DFT results

MACE-MPA-0 (machine-learned potential) gives 4H-SiC (initially P63mc, polymorph 2) an energy difference ΔE with respect to the P3m1 phase of 0.57 meV/atom.